Calculated properties

Formula, Space group, Case, Functional, Remark, Result
RuPtGa2, "Fm-3m, no. 225", -, r2SCAN meta-GGA, -, λ 0.291; electron mean free path at 300 K 13.86 nm
Ba3FeBi2O9, P-3m1, +4.5% shear strain between [11-20] and [1-100], r2SCAN meta-GGA, -, mean density of states in a window of roughly ±0.4 eV centred on EF 0.085 states/eV per atom; spin polarisation of the electronic states near the Fermi level -19.18 %; maximum site-projected spin moment 3.842 μ_B; energy difference ΔE with respect to the unstrained lattice 6.898 meV atom⁻¹; shearing stress 3.290 GPa
Ti6Ga2C, "P4/mmm, no. 123", -, HISS, -, calculated band gap Eg 0.00 eV
Ba3Sc2ZrS7O2, C2/m, -, MACE-MPA-0 (machine-learned potential), -, E_form -2.08 eV/atom
Pt4NiAu, "P4/mmm, no. 123", -, PBEsol+SOC, -, mean density of states in a window of roughly ±0.2 eV centred on EF 1.220 states/eV per atom; maximum site-projected spin moment 0.574 μ_B; largest absolute orbital contribution to an atom's magnetic moment 0.047 μ_B
GaAl2As3, "P3m1, no. 156", "+2% biaxial strain in the (10-10) plane, other dimensions held", PBE0-1/3, -, calculated band gap Eg 2.92 eV
YTeH, "C2/m, no. 12", -, rVV10, -, volume 31.3 Å³/atom
Al6P5As, "C222, no. 21", "+2.4% uniaxial strain along [010], other dimensions held", DD-r2SCANH, -, calculated band gap Eg 2.35 eV
Mg3La3Sc3CdIn2, Imm2, -, HSE06 hybrid DFT, -, calculated band gap Eg 0.00 eV
Sn2PbGeSe8, P2/m, +1.5% shear strain between [100] and [010], DFT-LDA, -, mean density of states in a window of roughly ±0.4 eV centred on EF 0.557 states/eV per atom
Na2CdSiSe2Te2, C2, -, PBEsol+D3, -, me* 0.15 m_e
Nb4Mo3Ni, Pmmm, -, HSE06 hybrid DFT, -, lowest optical phonon frequency at Γ (imaginary shown as negative) 92.21 cm^-1
La5Al, "Cmmm, no. 65", -, DFT (PBEsol), doubtful, electrical resistivity at 300 K 140.5 μΩ-cm
Ti3Cu, Fm-3m, -, DFT-LDA, -, net spin moment 0.00 μB/atom
CsLiSnBr6, P312, -, rev-vdW-DF2, -, E_form -1.33 eV/atom
IrRh2Al3, "P4/mmm, no. 123", -, r2SCAN meta-GGA, -, mean density of states in a window of roughly ±0.2 eV centred on EF 0.252 states/eV per atom